CuAs2O4 [P42/mbc] was studied in HSEsol, where its unit-cell parameter a equals 8.603 Å and its lattice constant c equals 5.508 Å. In experiments on it, a = 8.57 Å (trippkeite, X-ray powder diffraction).